Computed values

r2SCAN+rVV10 predicts that the etch step (*N)2SiF2 + H2S(g) → (*N)SiF2(SH) + *NH (H2S breaking the Si-N back bond; once the site has reacted with 1 HF; the site also has a dative bond to *NH2) on NH2/NH-terminated β-Si3N4(0001) (6.0 NH2/nm², 6.0 NH/nm²) (A_cell = 1.50 nm²) has a length of the new Si-S bond in the product of 2.28 Å and a length of the new N-H bond in the product of 1.01 Å.

r2SCAN+rVV10 predicts that the reaction OH* + PhSH → SPh* + H2O (PhSH = benzenethiol) on a-SiO2 with a surface OH coverage of 4.1 per nm² (in-plane cell area 1.45 nm²) (remark: one patch of a glass that a learned potential made; the slab has a lower form) has a length of the new Si-S bond in the product of 2.12 Å.